Simulation summary

| formula | theory | remark | transition level above valence band (0/-1) [eV] | transition level below conduction band (0/-1) [eV] | transition level relative to the vacuum level (0/-1) [eV] | transition level above valence band (-1/-2) [eV] | transition level below conduction band (-1/-2) [eV] | transition level relative to the vacuum level (-1/-2) [eV] |
|---|---|---|---|---|---|---|---|---|
| Zn on Sn's site in free-standing monolayer SnSe (puckered) | rev-vdW-DF2 | one charge is never the lowest in HSE06 (negative U); such values missed their lab check | 1.30 | -0.29 | -3.24 | 1.26 | -0.25 | -3.27 |